{"formula": "the gas-phase reaction SiH3(NiPr2) + NH3 → SiH3(NH2) + HNiPr2", "xc": "ωB97M-V//PBE0-D3(BJ)", "remark": "not checked against measurements; the barrier from the reactants' complex may be much higher", "activation enthalpy at 298 K (one step, from separated reactants) [kJ/mol]": 116.8, "Gibbs energy of activation at 298 K and 1 bar (one step, from separated reactants) [kJ/mol]": 168, "Gibbs energy of activation at 500 K and 1 bar (one step, from separated reactants) [kJ/mol]": 202, "Gibbs energy of activation at 700 K and 1 bar (one step, from separated reactants) [kJ/mol]": 236}
{"formula": "clean molybdenum (110) surface", "case": "reaction Mo(MeCp)(CO)2(NO) → O* + C8H7MoNO2* (Mo(MeCp)(CO)2(NO) = dicarbonyl(methylcyclopentadienyl)(nitrosyl)molybdenum) at a full inhibitor layer of (dimethylamino)trimethylsilane (bound by SiMe3(NMe2) → SiC5H14N* + ½ H2; 2.0 per nm²), 1.54 nm² periodic slab model", "xc": "optB88-vdW//r2SCAN+rVV10", "remark": "not checked against measurements; the inhibitors move aside, over an unknown barrier", "reaction energy (from the separated reactants to the adsorbed products) [eV]": -6.44}
{"formula": "Si36O75H6 model of amorphous SiO2 with a 1:6 OH-to-Si ratio", "case": "reaction Si-OH + HCl → Si-Cl + H2O of one molecule with one Si-OH bond, at one 1.62 Å bond picked for a low product, with the attacked Si bonded to 4 O, and the leaving O to 1 H and 1 Si at an angle of 124° to the bond, at the transition state", "xc": "r2SCAN+rVV10", "remark": "the glass is a bond-switching model", "imaginary wavenumber with the rest of the glass held still [cm-1]": 71, "distance from the attacked Si to the leaving O [Å]": 1.79, "distance from the attacked Si to the molecule's Cl [Å]": 2.57, "distance from the molecule's Cl to the transferred H [Å]": 1.92, "distance from the leaving O to the transferred H [Å]": 1.01}
{"formula": "rutile PtO2", "case": "geometry optimized at the r²SCAN level", "xc": "LAK + Boltzmann transport with a constant mean free path", "remark": "the same calculation in r2SCAN missed its lab check; it has a gap, or nearly one, in some functional, so may be no metal; the lattice has imaginary phonons at 295 K in one or more functionals", "apparent carrier density from the size of the mean Hall coefficient at 295 K [×10²² cm⁻³]": 0.226, "Hall mobility at 295 K per nm of mean free path [cm²/(V s)]": 4.34}
{"formula": "H-terminated AlN(0001) apart from the reaction site", "case": "reaction NH3(g) + Cl* → NH2* + HCl(g) (exchange with a surface group; the molecule's H atom bonds to the surface group's Cl atom, and the rest of the molecule stays on the surface) at a surface Al atom, 0.75 ML H coverage, H on an adjacent Al, 1.00 nm² surface cell", "xc": "r2SCAN+rVV10", "zero-point correction to the adsorption energy before reaction [eV]": 0.14, "zero-point correction to the reaction energy (from the separated reactants to the separated products) [eV]": -0.04}
{"formula": "GaAs", "case": "Mo_{Ga}, [defect] = 1×10²⁰ cm⁻³, q = -1, ignoring scattering from mobile carriers", "xc": "HSE06 (partly with r2SCAN force constants) + T-matrix and Boltzmann transport", "remark": "the same calculation in r2SCAN missed its lab check on dopants that give free carriers; the defect's scattering is probably a little low; the change in the bonds probably reaches beyond the atoms calculated; from a small supercell, whose images affect the defect strongly", "lattice thermal conductivity at 300 K (free paths limited by boundaries to 20 nm) [W/(m K)]": 6.72, "lattice thermal conductivity at 300 K (free paths limited by boundaries to 100 nm) [W/(m K)]": 14.6, "lattice thermal conductivity at 300 K (free paths limited by boundaries to 1000 nm) [W/(m K)]": 27.3}
{"formula": "a free-standing (110) film of 4 cation layers cut from rutile (P42/mnm) TiO2", "case": "at +2% biaxial strain, bare", "xc": "r2SCAN+rVV10", "remark": "not checked against measurements", "in-plane stress along the cell's 3.01 Å edge (of the equally strained bulk crystal, positive if tensile) [GPa]": 11.43, "in-plane stress perpendicular to the cell's 3.01 Å edge (of the equally strained bulk crystal, positive if tensile) [GPa]": 11.90, "in-plane shear stress magnitude along the cell's 3.01 Å edge (of the equally strained bulk crystal) [GPa]": 0.03, "surface stress along the cell's 3.01 Å edge (positive if tensile) [N/m]": 0.54, "surface stress perpendicular to the cell's 3.01 Å edge (positive if tensile) [N/m]": -0.65, "magnitude of the shear surface stress along the cell's 3.01 Å edge [N/m]": 0.01}
{"formula": "amorphous SiO2 with 4.1 OH per nm²", "case": "reaction [C2H3O2]* + Ru(EtCp)2 → EtCp* + [C2H3O2]Ru(EtCp) (Ru(EtCp)2 = bis(ethylcyclopentadienyl)ruthenium) at a full inhibitor layer of acetic acid (bound by AcOH + OH* → C2H3O2* + H2O; 3.4 per nm²), 1.45 nm² cell", "xc": "optB88-vdW//r2SCAN+rVV10", "remark": "not checked against measurements; from a constrained structure, not a true saddle; one patch of a glass that a learned potential made; the slab has a lower form", "transition-state energy (relative to the separated reactants) [eV]": 1.75, "activation barrier (from the adsorbed state) [eV]": 2.89}
{"formula": "gaseous AlMe3(PH3)", "case": "name: trimethyl(phosphine)aluminium", "xc": "binary-encounter-Bethe (BEB) theory on Hartree-Fock orbitals with an ωB97M-V threshold", "remark": "not checked against measurements", "electron-impact ionization rate coefficient (Maxwellian electrons, kT = 2 eV) [m³/s]": 5.8e-16, "electron-impact ionization rate coefficient (Maxwellian electrons, kT = 3 eV) [m³/s]": 4.3e-15, "electron-impact ionization rate coefficient (Maxwellian electrons, kT = 5 eV) [m³/s]": 2.7e-14, "electron-impact ionization rate coefficient (Maxwellian electrons, kT = 10 eV) [m³/s]": 1.3e-13}
{"formula": "Sb-substituted 3C-SiC (F-43m, 1.56% of the Si sublattice, dopant concentration 7.6×10²⁰ cm⁻³)", "case": "neutral dopants in a periodic supercell, undoped r2SCAN lattice parameters, without SOC", "xc": "HSE06 on r2SCAN geometries", "remark": "not checked against measurements", "shift of the valence band edge on doping (aligned at the host's cores) [eV]": -0.031, "spectral weight kept by the valence band edge [%]": 99, "share of the valence band edge on Sb [%]": 0.6, "shift of the conduction band edge on doping (aligned at the host's cores) [eV]": -0.074, "spectral weight kept by the conduction band edge [%]": 99, "share of the conduction band edge on Sb [%]": 4.6}
{"formula": "reaction MoH2Cp2* → MoH2(Cp)* + (Cp)* on Si-terminated tetragonal MoSi2(112)", "xc": "harmonic transition-state theory on r2SCAN+rVV10//rev-vdW-DF2", "remark": "the same calculation in rev-vdW-DF2 missed its lab check on barriers; the surface itself rearranges; DFT didn't follow the whole path", "log10 of the backward rate constant in s⁻¹ (300 °C, per site at unit coverages)": -9.8}
{"formula": "bixbyite In2O3", "sg": "Ia-3, no. 206", "case": "Ga_{In}, neutral defect on the S6 indium site", "xc": "r2SCAN + T-matrix and Boltzmann transport", "remark": "this method missed its lab check", "threshold defect concentration (lowering the lattice thermal conductivity at 300 K by 10%) [cm⁻³]": 4.3e+20}